When Sc₆AsP₂Se₃ (space group C2/m) is calculated with PBEsol, the longitudinal sound velocity vl (polycrystalline) is 6.213 km/s, the vt (polycrystal) is 3.643 km/s and the Debye temperature (elastic) is 450.1 K.
When ordered In₀.₇₅Ga₀.₂₅Sb (space group Pm) is calculated with r2SCAN, the average Sb-site bond length (4 nearest neighbors) is 2.796 Å.
When MoSi₄C₅ (space group P3m1) is calculated with r2SCAN+SOC, the average DOS within approximately ±0.2 eV of the Fermi level is 0.145 states/eV per atom.
We ran OFR2 on Ca2Rh2Hg (space group Immm) and found that its formation enthalpy is -0.4 eV atom⁻¹.